Computed values

crystal	space group	theory	long-time d-shell moment in the paramagnet (maximum over sites) [Bohr magnetons]	largest equal-time local magnetic moment of any d shell [Bohr magnetons]
CoFe2Pb	F-43m	PBEsol+DMFT	2.607	2.784